Relaxed structures from a DFT study of a free-standing (001) film of 6 cation layers cut from tetragonal (P42/nmc) Hf0.5Zr0.5O2; indexed on a 3.6 × 3.6 × 5.2 Å cell, Hf and Zr in alternate planes, at +3% biaxial strain, bare

They can include metastable forms, forms that only their symmetry keeps from distorting, and reference structures, such as a clean host or a free molecule. Many lattices were held, and may come from another functional. Learned potentials proposed many of the starting structures, and made any amorphous part.

A film (6 Hf, 24 O and 6 Zr atoms), relaxed in r2SCAN+rVV10:
36
Lattice="5.2147 0 0 0 5.2151 0 0 0 29.1" pbc="T T F"
O 1.635 0.65 6.985
O 4.313 3.403 7.203
Hf 0.399 1.904 7.885
Zr 2.982 4.645 8.009
O 1.647 3.246 8.621
O 4.07 1.018 8.925
O 1.333 0.879 9.591
O 3.777 3.895 9.904
Zr 2.474 2.368 10.458
Hf 5.064 5.209 10.75
O 1.155 3.667 11.294
O 3.986 1.536 11.662
O 1.397 1.251 12.168
O 4.23 4.337 12.528
Hf 0.325 2.8 13.077
Zr 2.906 0.414 13.386
O 1.58 4.117 13.979
O 4.059 1.929 14.291
O 1.379 1.712 14.798
O 3.81 4.665 15.117
Zr 2.494 3.288 15.827
Hf 5.092 0.822 15.887
O 1.088 4.554 16.624
O 3.573 1.777 16.882
O 0.855 1.775 17.554
O 3.402 4.169 17.696
Zr 2.018 0.295 18.437
Hf 4.563 2.801 18.574
O 0.811 4.091 19.268
O 3.557 1.271 19.45
O 1.185 1.129 20.354
O 3.836 3.589 20.446
Hf 0.079 4.815 21.152
Zr 2.699 2.138 21.285
O 1.343 3.581 22.011
O 3.969 0.868 22.115

A film (6 Hf, 24 O and 6 Zr atoms), relaxed in r2SCAN+rVV10:
36
Lattice="5.2147 0 0 0 5.2151 0 0 0 29.1" pbc="T T F"
O 3.549 4.575 6.985
O 0.873 1.827 7.196
Hf 4.786 3.321 7.882
Zr 2.2 0.583 8.002
O 3.544 1.972 8.62
O 1.113 4.213 8.917
O 3.859 4.335 9.595
O 1.414 1.329 9.899
Zr 2.729 2.84 10.462
Hf 0.137 0.005 10.746
O 4.047 1.543 11.299
O 1.22 3.682 11.656
O 3.815 3.962 12.169
O 0.986 0.883 12.522
Hf 4.892 2.418 13.077
Zr 2.31 4.808 13.381
O 3.646 1.093 13.981
O 1.165 3.29 14.281
O 3.851 3.495 14.801
O 1.418 0.549 15.118
Zr 2.745 1.916 15.83
Hf 0.141 4.385 15.886
O 4.152 0.656 16.629
O 1.66 3.426 16.876
O 4.383 3.436 17.558
O 1.839 1.038 17.7
Zr 3.227 4.918 18.442
Hf 0.679 2.409 18.573
O 4.427 1.126 19.274
O 1.687 3.937 19.447
O 1.403 1.624 20.449
O 4.054 4.089 20.36
Hf 5.158 0.403 21.158
Zr 2.539 3.078 21.287
O 3.895 1.637 22.017
O 1.27 4.348 22.115

A film (6 Hf, 24 O and 6 Zr atoms), relaxed in r2SCAN+rVV10:
36
Lattice="5.2147 0 0 0 5.2151 0 0 0 29.2" pbc="T T F"
O 1.537 0.77 7.038
O 4.166 3.33 7.018
Zr 2.898 4.605 7.837
Hf 0.285 2.012 7.901
O 4.007 0.88 8.678
O 1.39 3.525 8.688
O 3.689 3.826 9.725
O 1.026 1.276 9.776
Hf 4.738 0.106 10.582
Zr 2.149 2.753 10.615
O 3.609 1.526 11.449
O 1.013 4.208 11.492
O 3.817 4.348 12.347
O 1.233 1.811 12.408
Zr 2.665 0.642 13.255
Hf 0.058 3.279 13.264
O 4.131 1.774 14.125
O 1.526 4.349 14.171
O 4.358 4.156 15.043
O 1.757 1.507 15.064
Hf 0.654 0.059 15.946
Zr 3.251 2.676 15.935
O 4.386 1.227 16.813
O 1.746 3.82 16.83
O 1.541 1.001 17.729
O 4.148 3.603 17.748
Hf 0.104 2.122 18.599
Zr 2.696 4.731 18.618
O 3.844 1.038 19.454
O 1.208 3.637 19.458
O 0.886 1.362 20.505
O 3.472 3.99 20.541
Hf 4.593 0.269 21.317
Zr 1.977 2.869 21.357
O 3.347 1.517 22.182
O 0.709 4.143 22.175
